Calculated properties

When gaseous PtI4⁺ (doublet, rearranged, cation of: platinum tetraiodide) is calculated with ωB97X-D3(BJ), the shortest Pt-I distance is 2.529 Å.

We ran ωB97X-D3(BJ) on gaseous PtI3 (name: platinum triiodide) and found that its shortest Pt-I distance (center to ligand) is 2.445 Å, its longest Pt-I distance (center to ligand) is 2.480 Å, its smallest I-Pt-I angle is 107 degrees and its largest I-Pt-I angle is 146 degrees.